Within DFT (PBEsol), VPtSi [F4̄3m, no. 216] (on the lattice of TaPtSi) is found to have a ⟨dNN⟩ of 2.577 Å and a ⟨d⟩ from the V site to its 4 NNs of 2.577 Å.

Within rVV10, MoSeTe [P6̄m2, no. 187] (+3% shear strain between [11-20] and [0001]) is found to have a ⟨dNN⟩ of 2.668 Å, a shortest Mo–neighbor distance in the first coordination shell of 2.595 Å and a distance from Mo to its farthest first-shell neighbor of 2.746 Å.

A nanosheet of As₄S₃Se₃ (+1% biaxial strain in its plane) was studied in DFT (PBE), where its ⟨dNN⟩ equals 2.428 Å, its vertical distance between the top and bottom atoms equals 5.663 Å, its shortest S–neighbor distance in the first coordination shell equals 2.260 Å and its distance from S to its farthest first-shell neighbor equals 2.549 Å.

Within DFT (r2SCAN), a nanosheet of ScGeBiS₄ is found to have a ⟨dNN⟩ of 2.645 Å, a vertical distance between the top and bottom atoms of 9.387 Å, a unit-cell parameter a of 3.864 Å and an average S-site bond length (first coordination sphere) of 2.733 Å.

MgNiFe4O8 [R3m] (+3.38% shear strain between [11-20] and [0001]) was studied in DFT (PBE), where its ⟨dNN⟩ equals 1.951 Å, its shortest O–neighbor distance in the first coordination shell equals 1.894 Å and its distance from O to its farthest first-shell neighbor equals 2.119 Å.

InGaS₂ [P6̄m2, no. 187] (+4.5% biaxial strain in the (0001) plane, other dimensions held) was studied in PBE+D3(BJ), where its ⟨dNN⟩ equals 2.490 Å, its shortest In–neighbor distance in the first coordination shell equals 2.540 Å and its distance from In to its farthest first-shell neighbor equals 2.810 Å.

La₂Sn₂O₇ [Fd3̄m, no. 227] (on the lattice of La2Pt2O7) was studied in DFT (PBEsol), where its ⟨dNN⟩ equals 2.108 Å and its ⟨d⟩ from the Sn site to its 6 NNs equals 2.047 Å.

Within DFT (PBE), CoPtCu2 [Cmmm] (on the lattice of CoNiCu2) is found to have a ⟨dNN⟩ of 2.483 Å and a ⟨d⟩ from the Pt site to its 12 NNs of 2.531 Å.

Na6ZnSn2 [C2/m] (-2.4% biaxial strain in the (010) plane, other dimensions held) was studied in DFT (r2SCAN), where its ⟨dNN⟩ equals 2.922 Å, its shortest Zn–neighbor distance in the first coordination shell equals 2.541 Å and its distance from Zn to its farthest first-shell neighbor equals 2.541 Å.

Within DFT (PBEsol), Cd₅Zn₅S₂Te₈ [Cm, no. 8] (+2% biaxial strain in the (100) plane, other dimensions held) is found to have a ⟨dNN⟩ of 2.629 Å, a shortest Cd–neighbor distance in the first coordination shell of 2.528 Å and a distance from Cd to its farthest first-shell neighbor of 2.817 Å.

Ga₃ScO₆ [Cm, no. 8] (-3.6% biaxial strain in the (001) plane, other dimensions held) was studied in DFT (PBEsol), where its ⟨dNN⟩ equals 1.850 Å, its shortest Ga–neighbor distance in the first coordination shell equals 1.816 Å and its distance from Ga to its farthest first-shell neighbor equals 2.024 Å.

Li₂Zn₃Te₄ [P4̄3m, no. 215] (+1.6% biaxial strain in the (111) plane, other dimensions held) was studied in DFT (PBEsol), where its ⟨dNN⟩ equals 2.687 Å, its shortest Te–neighbor distance in the first coordination shell equals 2.685 Å and its distance from Te to its farthest first-shell neighbor equals 2.703 Å.

Within DFT (PBEsol), Cd4Te3Se [P-43m] (on the lattice of Hg4Te3Se) is found to have a ⟨dNN⟩ of 2.735 Å and a ⟨d⟩ from the Cd site to its 4 NNs of 2.784 Å.

A nanosheet of Ga₃TeSeS (+3% biaxial strain in its plane) was studied in DFT (r2SCAN), where its ⟨dNN⟩ equals 2.457 Å, its vertical distance between the top and bottom atoms equals 5.094 Å, its shortest Te–neighbor distance in the first coordination shell equals 2.659 Å and its distance from Te to its farthest first-shell neighbor equals 2.707 Å.

Within DFT (PBE), Mg2PbSn2S5 [I4/mmm] (+2% biaxial strain in the (001) plane, other dimensions held) is found to have a ⟨dNN⟩ of 2.643 Å, a shortest Mg–neighbor distance in the first coordination shell of 2.498 Å and a distance from Mg to its farthest first-shell neighbor of 2.928 Å.

Sr2Au2SiGe [Pmm2] (on the lattice of Sr2Cu2SiGe) was studied in DFT (PBEsol), where its ⟨dNN⟩ equals 2.655 Å and its ⟨d⟩ from the Au site to its 3 NNs equals 2.369 Å.

Within DFT (PBE), Eu₂OTe [R3̄m, no. 166] (+2.4% uniaxial strain along [11-20], other dimensions held) is found to have a ⟨dNN⟩ of 2.763 Å, a shortest O–neighbor distance in the first coordination shell of 2.629 Å and a distance from O to its farthest first-shell neighbor of 2.720 Å.

Within DFT (PBE), a nanosheet of VSSe (-1% biaxial strain in its plane) is found to have a ⟨dNN⟩ of 2.406 Å, a vertical distance between the top and bottom atoms of 3.111 Å, a shortest V–neighbor distance in the first coordination shell of 2.357 Å and a distance from V to its farthest first-shell neighbor of 2.504 Å.

Within DFT (PBE), a nanosheet of Hf₃TiSe₈ (+1% uniaxial strain in its plane, at right angles to a shortest lattice vector) is found to have a ⟨dNN⟩ of 2.639 Å, a vertical distance between the top and bottom atoms of 3.182 Å, a shortest Hf–neighbor distance in the first coordination shell of 2.684 Å, a distance from Hf to its farthest first-shell neighbor of 2.694 Å and a lateral strain ε_lat (in-plane) of -0.190 %.

Within DFT (PBE), InGaTe2 [I222] (+1.6% biaxial strain in the (001) plane, other dimensions held) is found to have a ⟨dNN⟩ of 2.931 Å, a shortest Te–neighbor distance in the first coordination shell of 2.700 Å and a distance from Te to its farthest first-shell neighbor of 2.861 Å.

Li₂CaSiO₄ [P3₁21, no. 152] (+2.4% uniaxial strain along [0001], other dimensions held) was studied in DFT (PBEsol), where its ⟨dNN⟩ equals 1.809 Å, its shortest Li–neighbor distance in the first coordination shell equals 1.901 Å and its distance from Li to its farthest first-shell neighbor equals 1.971 Å.

L11 PtPd [R3̄m, no. 166] (-3% biaxial strain in the (0001) plane, other dimensions held) was studied in DFT (PBEsol), where its ⟨dNN⟩ equals 2.664 Å, its shortest Pt–neighbor distance in the first coordination shell equals 2.664 Å and its distance from Pt to its farthest first-shell neighbor equals 2.729 Å.

Within PBE+D3(BJ), TiPb₂S₄Se₂ [P3̄m1, no. 164] (on the lattice of TiSn2S4Se2) is found to have a ⟨dNN⟩ of 2.638 Å and a ⟨d⟩ from the Pb site to its 6 NNs of 2.823 Å.

AlTaO₄ [Cmc2₁, no. 36] (on the lattice of ScTaO4) was studied in DFT (PBEsol), where its ⟨dNN⟩ equals 1.851 Å and its ⟨d⟩ from the Al site to its 7 NNs equals 2.267 Å.